Simulation summary

PET-OMat-S (machine-learned potential) gives CoPt<sub>2</sub>Al<sub>2</sub> (Imm2) a formation energy of -0.52 eV per atom. rSCAN predicts that Ca<sub>2</sub>BiTaO<sub>6</sub> (Amm2) (remark: doubtful: it includes the strain energy of another functional's geometry) has a formation energy of -2.66 eV per atom.